Simulation summary

Within HSE06-D3//r²SCAN+rVV10, MoOCl4 adsorbed on 4H-SiC(0001), with one OH on each top Si atom (coverage 1.02 per nm², intact) (remark: not checked against measurements; the program warned about an electronic state; the gap nearly closes, so it's sensitive to the cell and method; an idealized termination) is found to have an adsorption energy (negative if bound) of -0.64 eV.
One Xe atom in hydrogenated amorphous carbon (a-C:H) with 36% H (modelled as C96H54) (at one cell's bottleneck, centred 1.63 Å from the nearest atom of the undisturbed glass, closest contact Xe to H 2.22 Å, at the transition state) was studied in r²SCAN+rVV10 (remark: the glass is a bond-switching model), where its harmonic wavenumber of the guest with the glass held still (highest mode) equals 200 cm-1 and its harmonic wavenumber of the guest with the glass held still (2nd highest mode) equals 110 cm-1.